Ta₃VW₄ intermetallic (P4/mmm, tetragonal), (110) facet, slab thickness = 4.5 Å by PBEsol (remark: doubtful) → D(E) averaged from about 0.2 eV below to about 0.2 eV above EF 1.189 states/eV per atom
TiNbMoCo intermetallic (Imm2, orthorhombic) by WC → D(E) averaged from about 0.2 eV below to about 0.2 eV above EF 1.170 states/eV per atom, mean magnitude of the group velocity on the Fermi surface 2.777 10⁵ m/s
calcium zinc germanide Ca₃Zn₂Ge₄ (C2/m, monoclinic), (110) facet, slab thickness = 11.7 Å by r²SCAN → D(E) averaged from about 0.2 eV below to about 0.2 eV above EF 0.271 states/eV per atom
hexagonal close-packed tin, (112̄0) facet, slab thickness = 10.1 Å by vdW-DF2 (remark: doubtful) → D(E) averaged from about 0.2 eV below to about 0.2 eV above EF 0.582 states/eV per atom